DFT results

formula  space group  theory  result
NaRaBS3  C2/m  r2SCAN + SOC  magnitude of the valence-band spin splitting 0.00 meV; linear spin-splitting coefficient for holes 0.00 eV Å; energy separation of the spin-split conduction bands 0.00 meV; conduction band spin splitting parameter α_c 0.00 eV Å
Cs3ICl2  P-3m1, #164  r2SCAN + SOC  magnitude of the valence-band spin splitting 0.00 meV; linear spin-splitting coefficient for holes 0.00 eV Å; energy separation of the spin-split conduction bands 0.00 meV; conduction band spin splitting parameter α_c 0.00 eV Å
PbAcO2I  P21/m  r2SCAN + SOC  magnitude of the valence-band spin splitting 0.00 meV; linear spin-splitting coefficient for holes 0.00 eV Å; energy separation of the spin-split conduction bands 0.00 meV; conduction band spin splitting parameter α_c 0.00 eV Å
CsBaF3  C2/c, #15  r2SCAN + SOC  magnitude of the valence-band spin splitting 0.00 meV; linear spin-splitting coefficient for holes 0.00 eV Å; energy separation of the spin-split conduction bands 0.00 meV; conduction band spin splitting parameter α_c 0.00 eV Å
CdSb2O4  C2/m, #12  r2SCAN + SOC  magnitude of the valence-band spin splitting 0.00 meV; linear spin-splitting coefficient for holes 0.00 eV Å; energy separation of the spin-split conduction bands 0.00 meV; conduction band spin splitting parameter α_c 0.00 eV Å
Tl2Ti(BO3)2  R-3m, #166  r2SCAN + SOC  magnitude of the valence-band spin splitting 0.00 meV; linear spin-splitting coefficient for holes 0.00 eV Å; energy separation of the spin-split conduction bands 0.00 meV; conduction band spin splitting parameter α_c 0.00 eV Å
KBaGaF6  P312, #149  r2SCAN + SOC  magnitude of the valence-band spin splitting 0.00 meV; energy separation of the spin-split conduction bands 0.00 meV
Ag2PdO2  Immm, #71  r2SCAN + SOC  magnitude of the valence-band spin splitting 0.00 meV; linear spin-splitting coefficient for holes 0.00 eV Å; energy separation of the spin-split conduction bands 0.00 meV; conduction band spin splitting parameter α_c 0.00 eV Å